According to r²SCAN, a Ga atom (bonded to 4 O at 1.84 to 1.89 Å) (the lower in coupling of 2 such) in InGaZnO4 quenched into the amorphous state at 270 K ps⁻¹ (defect-free, melt-quenched sample 1) (remark: such values missed their lab check; a learned potential made the glass) has a ⁷¹Ga C_Q of -15.8 MHz and an electric field gradient asymmetry parameter of 0.76.